formula & space group & case & theory & σ(E$_{ads}$) of COOH from the BEEF-vdW ensemble [eV] & σ(E$_{ads}$) of HCOO from the BEEF-vdW ensemble [eV] & σ$_{BEEF}$-vdW(ΔE$_{ads}$(COOH) − ΔE$_{ads}$(HCOO)) [eV] \\
\hline
As1 Au1 (1 0 2) & P4$_{2}$/mmc, no. 131 & slab: large & the study of adsorption in BEEF-vdW (on RPBE's structures) & 0.20 & 0.24 & 0.23 \\